Calculated properties

Q: What does DFT-HSE06 give for the scandium zirconium nitride ScZrN (P-6m2, No. 187) ((11-20) plane strained biaxially by -1.5%)?
A: The computed band gap is 0.00 eV.

Q: What does DFT-HSE06 give for BaLaCd2Zn2 intermetallic (P-3m1, No. 164)?
A: The density of states within about 0.2 eV of the Fermi level is 0.767 states/eV per atom.